First-principles data

At the rev-vdW-DF2 level, dissociation of adsorbed SiH₂F into SiH₂* and F* on Si-terminated t-MoSi₂(112) (tetragonal) shows a F-Si distance in the transition state (breaking bond) of 1.75 Å, a magnitude of the transition state's imaginary frequency (rigid slab) of 63 cm-1, a net Bader charge on the adsorbate in the transition state of -0.23 e and a zero-point correction to the forward barrier of -0.02 eV.
At the r2SCAN ΔSCF on r2SCAN+rVV10 geometries level, an N atom (bonded to 2 C, and to Al of the surface) of intact adsorbed pyridine on clean α-Al₂O₃(0001) (0.73 nm⁻² coverage) (remark: not checked against measurements; less sure, as electrons probably drifted into a level that the hole pulls down) shows a core-level N 1s binding-energy shift (relative to N bonded to 2 C in gaseous pyridine) of 1.41 eV and a final-state (screening) part of the N 1s shift (relative to N bonded to 2 C in gaseous pyridine) of -0.95 eV.
According to HSE06, an interstitial Ru atom (Ruᵢ) in zinc blende aluminum monophosphide (μi = μi(pure element) for every species) (remark: a lower state may be missing; a hybrid suits this metal reservoir poorly; not checked against measurements) has a formation energy with Fermi level in mid gap of 1.59 eV, a most stable charge with Fermi level in mid gap of 1 e, a formation energy with Fermi level at valence band top (charge +2) of -0.35 eV, a formation energy with Fermi level at valence band top (charge +1) of 0.45 eV, a formation energy with Fermi level at valence band top (charge 0) of 1.85 eV and a formation energy with Fermi level at valence band top (charge -2) of 6.19 eV.
According to HSE06, the complex formed by a vacancy on the O sublattice and an interstitial H atom (V_{O}–Hᵢ) in zircon-type ZrSiO₄ (lowest-energy configuration for each charge state) (remark: not checked against measurements) has a transition level above valence band (-1/-2) of 5.59 eV, a pressure coefficient of the transition level's height above the valence band (-1/-2) of 25 meV/GPa and a pressure coefficient of the transition level's depth below the conduction band (-1/-2) of 2 meV/GPa.
At the r2SCAN ΔSCF level, an O atom (neighbours Ga at 1.88 Å (which has 4 O), Ga at 1.98 Å (4 O), Zn at 2.03 Å (4 O); 2.73 Å from the defect) at interstitial H (charge -1; as H on metal; nearest metals Ga at 1.6 Å, Zn at 2.0 Å, Ga at 2.6 Å, Ga at 2.9 Å and Ga at 3.0 Å) in amorphous In-Ga-Zn oxide (In:Ga:Zn = 1:3:2) (remark: not checked against measurements; a learned potential made the glass; usually not the lowest form at this charge; without the cell's charged background, about 0.2 eV higher per unit of positive charge) shows a core-level O 1s binding-energy shift (relative to its element's mean in the defect-free film) of -0.06 eV.
According to B2GP-PLYP-D3(BJ)//ωB97X-D3(BJ), the gas-phase ion-pair formation e⁻ + GaMe(OH) → Ga(OH)⁺ + CH3⁻ + e⁻ (remark: not checked against measurements) has a thermochemical threshold energy at 0 K of 10.49 eV.
At the rev-vdW-DF2//r2SCAN+rVV10 level, the reaction Ga* + 3 F* + H(Me2amd)(g) → Ga vacancy + GaF2(Me2amd)(g) + HF(g) (Me2amd = N,N'-dimethylacetamidinate) at a top Ga atom (originally bonded to 3 F and 2 O) on fluorinated β-phase Ga₂O₃(010) with 11.6 F per square nanometre (A = 1.37 nm² per surface cell) (remark: r2SCAN+rVV10 missed its lab check on which materials etch; the surface is metastable, as it has a lower form) shows an overall reaction energy per atom removed of 3.31 eV.
According to r²SCAN, a Zn atom (neighbours O at 1.91 and 1.91 Å; nearest metal Zn at 2.61 Å; 2.23 Å from the defect) with the most spin in its sphere at an O vacancy holding one H (charge 0; as H on metal; the missing O was bonded to 4 Zn; nearest metals Zn at 1.7 Å, Zn at 2.1 Å, Zn at 2.2 Å, Zn at 2.7 Å and Ga at 3.2 Å) in amorphous Ga-Zn-O with Ga:Zn = 1:5 (remark: a learned potential made the glass; it may ionize in a larger cell; this form is never the stable one in HSE06) has a net s spin on the atom (in its PAW sphere) of 0.107 electrons, a net p spin on the atom (in its PAW sphere) of 0.051 electrons and a net d spin on the atom (in its PAW sphere) of 0.001 electrons.
At the r2SCAN+rVV10 level, the Co_5 cluster on a 1T-HfS₂ monolayer (most stable structure that is 3D or stands on the surface) shows a shortest Co-Co distance within the cluster of 2.33 Å, a shortest distance to a surface S atom of 2.11 Å, a net Bader charge on the cluster of 1.15 e, a net Hirshfeld spin moment on the cluster of 7.8 μB and an adhesion energy against the free cluster frozen in this shape (positive if bound) of 8.08 eV.
At the PBE0-D3(BJ) level, the gas-phase reaction GeMe3(NMe2) → GeMe3 + NMe2 shows a Ge-N distance to the leaving ligand in the reactant of 1.853 Å, a total Wiberg-Mayer bond order to the leaving ligand of 0.83, a relaxed force constant of the bond that breaks of 302 N/m, a Bader charge on the leaving ligand in the reactant of -0.57 e and an electronic dissociation energy to unrelaxed fragments of 316 kJ/mol.
At the HSE06 level, the complex formed by Se on a lattice site and Se on a lattice site (Se_{Si}–Se_{Si}) in diamond cubic elemental silicon (Fd-3m, No. 227) (spin-polarized, total moment 0 μB at charge state +2 and 1 μB at charge state +1) shows a transition level above valence band (+2/+1) of 0.76 eV and a transition level below conduction band (+2/+1) of 0.38 eV.
At the LDA on r2SCAN+rVV10 geometries level, a slab model of the orthorhombic Pbcn ZrO₂ (011) surface (free-standing, 8 cation layers) (orientation given for a 5.0 × 5.6 × 5.2 Å bulk cell, each surface carrying 2 adsorbed H₂O per 38 Å²) (remark: not checked against measurements; the Pbcn crystal isn't quite a minimum; it may have no barrier to the lower form; sensitive to the arrangement of H; only metastable) shows a magnitude of the difference between its faces' vacuum levels of 0.00 eV.
At the ωB97M-V//ωB97X-D3(BJ) level, gaseous TeBr⁻ (anion of: tellurium monobromide) shows a ground-state spin multiplicity of 1.
According to r2SCAN+rVV10, the reaction Sc* + AlCl3(g) → [1 Al in Sc's place]* + ScCl3(g) at a top Sc atom (originally bonded to 5 O) on clean (111) surface of bixbyite Sc₂O₃ (A = 1.67 nm² per surface cell) (remark: not checked against measurements) has a reaction energy of the conversion of 0.59 eV.
According to r²SCAN, a Zn atom (bonded to 4 O; to 5 O without the defect; 2.64 Å from the defect) at an O vacancy holding one H (charge +1; as H on metal; the missing O was bonded to 1 In and 3 Zn; nearest metals Zn at 1.9 Å, In at 1.9 Å, Zn at 2.1 Å, Zn at 2.6 Å and Zn at 3.3 Å) in amorphous In-Zn-O with In:Zn = 1:1 (remark: not checked against measurements; a learned potential made the glass; without the cell's charged background, about 0.2 eV higher per unit of positive charge; with the core hole its sign may differ) has an initial-state Zn 1s binding-energy shift (relative to its element's mean in the defect-free film) of 0.47 eV and an initial-state Zn 1s binding-energy shift (relative to the same atom without the defect) of 0.25 eV.
At the RPBE on r2SCAN geometries level, W on Ta's site in amorphous Ta50Si20N30 (mean over sites) (remark: not checked against measurements; a learned potential made the glass; the electronic state varies in some hops; sites were chosen for an easy hop of the host's atom) shows a barrier to hop into a neighbouring Ta vacancy of 1.78 eV and an activation energy of the vacancy hop relative to Ta's own (barrier difference less binding) of 0.04 eV.
At the rev-vdW-DF2 level, (CH₃)₃CNH₂(ads) on Al₃Ta(110) with Al termination shows a zero-point energy change on adsorption of 0.06 eV, a net Bader charge on the adsorbate of -0.10 e, a work function change on adsorption (one adsorbate per 1.4 nm²) of -0.81 eV and a highest harmonic wavenumber of the adsorbate of 3329 cm-1.
According to transition-state theory on rev-vdW-DF2//r2SCAN+rVV10, the etch step (*O)2SiF(OH) + HF(g) → (*O)SiF2(OH) + *OH (HF breaking the Si-O back bond) on α-quartz SiO2(0001) with 9.7 geminal silanols per nm² (1.44 nm² cell) (remark: r2SCAN+rVV10 missed its lab check on barriers) has a log10 of the rate of crossing the barrier in s⁻¹ (from the gas at 1 Torr, per free site, 25 °C) of -16.4, a log10 of the rate of crossing the barrier in s⁻¹ (from the gas at 1 Torr, per free site, 250 °C) of -8.3, a log10 of the rate of crossing the barrier in s⁻¹ (from the gas at 1 Torr, per free site, 600 °C) of -3.9, a log10 of the rate constant of crossing the barrier in s⁻¹ (from the adsorbed state, 25 °C) of -14.3, a log10 of the rate constant of crossing the barrier in s⁻¹ (from the adsorbed state, 250 °C) of -2.8 and a log10 of the rate constant of crossing the barrier in s⁻¹ (from the adsorbed state, 600 °C) of 3.3.
According to r²SCAN, Pbcn-phase HfO₂ with In and Nb substituting 12.5% and 12.5% of the cations, respectively (zero pressure, one Hf₂₄In₄Nb₄O₆₄ SQS) (remark: not checked against measurements) has an energy relative to the polar Pca21 phase of -15.3 meV per formula unit.
According to ωB97M-V/SMD//B3LYP-D4 with 12 explicit outer waters plus a DLPNO-CCSD(T) correction found without them, the conversion of [SbCl₂(OH)₂]⁻ to [SbCl₃(OH)]⁻ in water that consumes one Cl⁻ and one H⁺ and releases one H₂O (remark: not checked against measurements, and ωB97M-V/SMD's mean absolute error on binding constants is 1.8 log units) has a log10 of the equilibrium constant at 25 °C of 2.5.
According to r²SCAN, a freestanding [111]-oriented nanowire, 0.86 nm in diameter, of molybdenum (Im-3m, No. 229) (10 atoms per unit cell) (remark: magnetic here, unlike the bulk, perhaps spuriously; functionals differ widely on its moments; another spin state competes) has a largest atomic magnetic moment of 0.11 μB, a lowest atomic magnetic moment (negative if opposed to the largest) of -0.01 μB and a net sum of the atomic magnetic moments (per 10-atom cell) of 0.60 μB.
According to LC-ωPBE-D3(BJ)/SMD//B3LYP-D4, the aqueous SiH₂(OH)-Ge(GeH₃)₃ + HF reaction (Si–Ge cleavage, SiGe cluster model) (associative pathway, 3 additional explicit waters, etchant concentration 1 mol/L) (remark: this method missed its lab check) has a Gibbs energy of the reactant complex relative to the separated reactants (25 °C) of 21.6 kJ/mol, a Gibbs energy of the first transition state relative to the separated reactants (Si-F forms and 2 H transfers, 25 °C) of 54.6 kJ/mol, a Gibbs energy of the first intermediate relative to the separated reactants (adduct, 25 °C) of 54.4 kJ/mol, a Gibbs energy of the second intermediate relative to the separated reactants (with the bond broken and a new group on the center, 25 °C) of 59.1 kJ/mol, a Gibbs energy of the third transition state relative to the separated reactants (H transfer, 25 °C) of 58.6 kJ/mol and a Gibbs energy of the product complex relative to the separated reactants (25 °C) of -59.5 kJ/mol.
At the HISS level, the +2 charge state of a peroxide created by self-trapping of holes in a-In-Zn-O (In-to-Zn ratio of 1 to 5) (on atoms within a few Å of an O site at the top of the valence band, originally bonded to Zn at 1.90 Å, Zn at 1.98 Å, Zn at 1.98 Å, Zn at 2.18 Å, Zn at 2.29 Å) (remark: a learned potential made the glass; not checked against measurements, and a related check on crystals missed; one site in one model) shows a transition level below conduction band (+2/0) of 1.82 eV and a transition level above valence band (+2/0) of 1.00 eV.
At the PBEsol on HSE06 geometries level, an N vacancy (charge +1; 1.5 Å into the amorphous Si3N4 from the interface at the Ga face (0001) of GaN; nearest its centre are Si at 1.6 Å, Si at 1.8 Å and N at 2.4 Å) in a stack of Si₃N₄ on polar GaN surfaces (remark: atoms' shifts narrowly missed their lab check; one small model of the interface; a bond of the stack has broken) shows an initial-state N 1s binding-energy shift caused by the defect (one atom 2.8 Å from the defect's centre) of 0.33 eV, an initial-state N 1s binding-energy shift caused by the defect (one atom 3.0 Å from the defect's centre) of 0.61 eV, an initial-state N 1s binding-energy shift caused by the defect (one atom 3.2 Å from the defect's centre) of 0.00 eV, an initial-state Ga 2p binding-energy shift caused by the defect (one atom 3.2 Å from the defect's centre) of 0.18 eV, an initial-state N 1s binding-energy shift caused by the defect (one atom 3.3 Å from the defect's centre) of 0.10 eV and an initial-state Ga 2p binding-energy shift caused by the defect (one atom 3.4 Å from the defect's centre) of 0.34 eV.